OFR2 predicts that Zr5Zn in P-62m has an average volume per atom of 21.3 Å³/atom. PBEsol gives FScSe in P4/nmm, No. 129 a CBM effective mass of 0.47 m₀. PBEsol predicts that V4InSiC2 in P-6m2 (on the lattice of V4InGaC2) has a phonon-induced electrical resistivity parallel to the basal plane at 300 K of 21.48 μΩ·cm, a ρc (phonon-limited, 300 K) of 107.0 μΩ·cm, an e-ph coupling constant of 0.316 and an electron mean free path at 300 K of 4.877 nm. HISS gives ZrSn3S7Se in P3m1 a calculated lowest direct band-gap energy E_dir of 2.215 eV. HSE06 predicts that Tl3SbSe3 in R3m (on the lattice of Tl3AsSe3) has a calculated bandgap energy of 1.04 eV. PET-OMat-S (machine-learned potential) gives BaPb₁₆Sr₇ in Pm, No. 6 an E_form of -0.39 eV per atom. LDA gives CoPt₃ in Pm3̄m, No. 221 (-1.5% biaxial strain parallel to (001)) an electronic DOS in a window of about ±0.2 eV centered on the Fermi energy of 1.437 states/eV per atom, an average Fermi velocity of 3.086 10⁵ m/s, a spin polarisation near the Fermi level of -40.90 % and a maximum local spin moment of 1.964 Bohr magnetons. As measured, unstrained CoPt3 (Cu3Au type, Pm-3m) has an ordered moment of 1.64 μB (for Co, atomically ordered). r²SCAN gives CaSnTe₂ in P4/mmm, No. 123 (-4.5% biaxial (001) strain at constant perpendicular cell length) a calculated bandgap energy of 0.00 eV. TASK predicts that Al₂C₂Ca in P3̄m1, No. 164 has a directional harmonic mean hole mass ⟨1/mh*⟩⁻¹ of 0.478 m₀. HSE06 predicts that LiAgGa2S4 in I-42m (+2.4% biaxial strain in the (001) plane, other dimensions held) has a calculated bandgap energy of 2.35 eV. LDA gives SiTiZr in Fmmm, No. 69 an electronic DOS in a window of about ±0.2 eV centered on the Fermi energy of 0.695 states/eV per atom. WC predicts that Hg₃Pt₂Sr in P6/mmm, No. 191 (remark: doubtful: it includes the strain energy of another functional's geometry) has an E_form of -0.37 eV per atom.